Computed values

Crystal	Symmetry	Method	Mean atomic volume [Å³/atom]
HfZrIn6	P4/mmm, no. 123	DFT (r2SCAN)	22.2